Task: estimate the r2SCAN+rVV10 result for C38H12F10N4 (P-1).
Answer: mean atomic volume 10.6 Å³/atom